Computed values

| formula | symmetry | system | method | calculated band gap [eV] |
|---|---|---|---|---|
| Ni1 Se6 Zr2 | C2/m | - | r2SCAN+rVV10 | 0.00 |
| MnScO3 | P63cm | - | r2SCAN+U | 1.36 |
| Cd1 Cl8 La2 | C2/m | - | r2SCAN+rVV10 | 4.24 |
| Ag0.1Cu0.9GaO2 | R-3m | random alloy | HSE06 | 2.37 |
| Cu2ZnSiSe2S2 | Pmn21 | random-alloy phase | HSE06 | 2.15 |
| SrMo2(PO4)3 | R-3c | - | r²SCAN | 0.00 |
| Co1 O2 | C2/m | - | r2SCAN+U+rVV10 | 1.35 |
| Al0.867Ru0.133P | F-43m | random alloy | HSE06 | 0.49 |